| Compound | Symmetry | System | Functional | Result |
|---|---|---|---|---|
| NbVO4 | Cmmm | (100) in-plane biaxial strain of +1% | DFT (PBE) | net magnetic moment 0.32 μB/atom |
| SnCdCu2 | P-6m2 | (11-20) in-plane biaxial strain of -1.2% | PW91 | density of states within about 0.2 eV of the Fermi level 0.460 states/eV per atom; mean Fermi velocity 9.591 10⁵ m/s |